Ge(111), with one H on each top Ge atom, etch step (*Ge)3Ge(OH) + H2O(g) + H2O(g) → (*Ge)2Ge(OH)2 + *GeH + H2O(g) (H2O breaking the Ge-Ge back bond, with a second H2O as the proton's relay), 1.25 nm² cell
functional: r2SCAN+rVV10
remark: not checked against measurements
co-adsorption energy of the two reactant molecules (negative if bound): -0.93 eV
ΣE(isolated products) − ΣE(isolated reactants): 0.67 eV
rxn energy (sep. reactants → sep. products, best site found): 0.60 eV
ΔE (separated reactants → adsorbed products): 0.34 eV
energy required to desorb the volatile reaction product: 0.33 eV

α-cristobalite SiO₂ cut along the (101) plane and hydroxylated to 4.9 Q³ Si–OH groups per nm², etch step (*O)3SiF + HF(g) + H2O(g) → (*O)2SiF2 + *OH + H2O(g) (HF breaking the Si-O back bond, with H2O as the proton's relay; biaxially strained by +2%), 1.70 nm² cell
functional: HSE06-D3(BJ)//r2SCAN+rVV10 with a ωB97M-V cluster correction
remark: not checked against measurements
co-adsorption energy of the two reactant molecules (negative if bound): -1.24 eV
ΣE(isolated products) − ΣE(isolated reactants): -0.02 eV
ΔE (separated reactants → adsorbed products): -0.59 eV

β-Si₃N₄(0001) slab capped with 6.0 NH₂/nm² and 6.0 NH/nm², etch step (*N)2(*NH)Si(OH) + H2O(g) + NH3(g) → (*N)2Si(OH)2···*NH2 + NH3(g) (H2O adding across the Si-N back bond (to *NH), with NH3 as the proton's relay), 1.50 nm² cell
functional: HSE06-D3(BJ)//r2SCAN+rVV10 with a ωB97M-V cluster correction
remark: not checked against measurements
co-adsorption energy of the two reactant molecules (negative if bound): -0.87 eV
ΣE(isolated products) − ΣE(isolated reactants): 1.25 eV
ΔE (separated reactants → adsorbed products): 0.81 eV

H-terminated Si(110) (one H per surface Si atom), etch step (*Si)(*SiH)2SiH + H2O(g) + H2O(g) → (*SiH)2SiH(OH) + *SiH + H2O(g) (H2O breaking the Si-Si back bond, with a second H2O as the proton's relay), 1.25 nm² cell
functional: HSE06-D3(BJ)//r2SCAN+rVV10 with a CCSD(T) cluster correction
remark: not checked against measurements
co-adsorption energy of the two reactant molecules (negative if bound): -0.46 eV
ΣE(isolated products) − ΣE(isolated reactants): -0.13 eV
ΔE (separated reactants → adsorbed products): -0.45 eV
energy required to desorb the volatile reaction product: 0.32 eV